gas-phase protolysis Pt(CH3)3Cp + HI → Pt(CH3)3I + CpH
functional: PBE0-D3(BJ)//ωB97X-D3(BJ)
remark: the same calculation in ωB97M-V missed its lab check on transition metals' reaction enthalpies
ΔrH(298 K): 5.1 kJ mol⁻¹

gas-phase protolysis TaH2Cp2(OH) + H2O → TaHCp2(OH)2 + H2
functional: PW6B95-D3(BJ)//ωB97X-D3(BJ)
remark: the same calculation in ωB97M-V missed its lab check on transition metals' reaction enthalpies
ΔrH(298 K): -51.0 kJ mol⁻¹